Formula & Symmetry & Case & Theory & Remark & Work function φ [eV] \\
\hline
monoclinic TiV5 & C2/m & (110) surface, 10.9 Å film & r²SCAN+rVV10 & - & 3.95 \\
monoclinic HfNb3C2N2 & Cm & (010) surface, 4.6 Å film & r²SCAN & - & 3.87 \\
Sr2AgZn & P4/mmm & (110) surface, 8.2 Å film & PBEsol & - & 2.77 \\
cubic ZrAgZn2 & Fm-3m & (110) surface, 4.5 Å film & r²SCAN+SOC & - & 4.10 \\
In8Sn3 & C2/m & (110) surface, 4.3 Å film & WC & - & 3.96 \\
tetragonal PtAu5Ag4 & P4/mmm & (110) surface, 8.1 Å film & N12 & - & 4.43 \\
tetragonal PtCu8 & I4/mmm & (001) surface, 7.3 Å film & mBEEF & - & 4.65 \\
rhombohedral Zr4CuC2N & R-3m & (11-20) surface, 8.2 Å film & LDA & - & 3.40 \\
orthorhombic Nb5Sn & Cmmm & (100) surface, 6.9 Å film & AM05 & - & 4.20 \\
Y4CTe2 & C2/m & (001) surface, 7.3 Å film & PBEsol & - & 2.87 \\
trigonal Ba5Sr2Au2 & P-3m1 & (11-20) surface, 4.5 Å film & r²SCAN & - & 2.23 \\
orthorhombic Pd3Te2 & Ibam & (010) surface, 21.9 Å film & r²SCAN & - & 4.70 \\
cubic MgYPdAg & F-43m & (110) surface, 16.8 Å film & v2-sregTM & - & 3.46 \\
RuIn3 & - & (100)-oriented film, about 10 Å thick, with Tl for the outermost In & HISS & doubtful: this k-mesh is coarse for a metal & 4.09 \\
tetragonal Ru4CuAl5 & P4/m & (110) surface, 9.3 Å film & vdW-DF2 & - & 4.62 \\
MgScGa & P63/mmc & (10-10) surface, 16.4 Å film & r²SCAN+SOC & - & 3.84 \\
L12 TiAl3 & Pm-3m & (111) surface, 4.6 Å film & r²SCAN+rVV10 & - & 4.44 \\
Y6AsN2S2 & C2/m & (110) surface, 10.6 Å film & r²SCAN & - & 2.79 \\
L12 TmAl3 & - & (111) surface, 4.8 Å film & r²SCAN & doubtful & 3.27 \\
ZrTe & - & Br substituting for Te in a sheet, 1 in 18 & PBEsol & doubtful & 3.61 \\
cubic LuPo & Fm-3m & (110) surface, 13.0 Å film & HSE06 & - & 3.37 \\
monoclinic Zr2PtGe & P2_1/m & (010) surface, 7.8 Å film & HISS+SOC & - & 3.80 \\
monoclinic In2Se & C2/m & (110) surface, 7.8 Å film & PBEsol & - & 4.58 \\
hexagonal ScTe & P6_3/mmc & (11-20) surface, 4.1 Å film & r²SCAN & - & 3.79 \\